Simulation summary

Ir(111) with a quarter monolayer of O adsorbed at fcc hollows in a (2×2) pattern, surface Ir atom (bonded to 9 Ir, and to F of the adsorbate; 1.2 Å below the adsorbate-free surface's top heavy atom; one of 2 alike) beside intact adsorbed WF6, surface coverage 0.98 nm⁻² by RPBE ΔSCF on r2SCAN+rVV10 geometries (remark: its lab check passed, but had no case like this; partly dissociated, with a bond stretched by over 18%; a bond of the surface opens) => Ir 4f7/2 core-level binding energy relative to EF (calibrated against one experimental peak) 60.63 eV, Ir 4f7/2 BE shift from the substrate signal -0.18 eV